1. MgTaZn [P4/nmm]: PBEsol (remark: without LO-TO splitting) highest phonon wavenumber at q = 0 (without LO–TO splitting) 239 cm-1
2. ordered In0.2Ga0.4Al0.4As [I-4m2], +3% uniaxial strain along [110]: GFN1-xTB (tight binding) (remark: without LO-TO splitting) highest phonon wavenumber at q = 0 (without LO–TO splitting) 331 cm-1
3. Li2ThBr6 [P-31m]: r²SCAN+D3(BJ) (remark: without LO-TO splitting) highest phonon wavenumber at q = 0 (without LO–TO splitting) 249 cm-1
4. Ga4Al3P3Sb4 [R3m], +4.5% shear strain between [0001] and [1-100]: PBEsol (remark: without LO-TO splitting) highest phonon wavenumber at q = 0 (without LO–TO splitting) 422 cm-1
5. Cs3AgMoWO8 [P3m1], on the lattice of Cs3NaMoWO8: r2SCAN (remark: without LO-TO splitting) highest phonon wavenumber at q = 0 (without LO–TO splitting) 936 cm-1
6. ordered Hg0.2Zn0.8S0.6Te0.4 [Imm2]: PET-OMat-S+D3(BJ) (machine-learned potential) (remark: without LO-TO splitting) highest phonon wavenumber at q = 0 (without LO–TO splitting) 292 cm-1
7. RbLiZnF6 [P312], on the lattice of RbLiHgF6: WC (remark: without LO-TO splitting) highest phonon wavenumber at q = 0 (without LO–TO splitting) 405 cm-1
8. Sn2Ge3S2Te3 [Cm], +0.5% uniaxial strain along [100]: PBEsol (remark: without LO-TO splitting) highest phonon wavenumber at q = 0 (without LO–TO splitting) 232 cm-1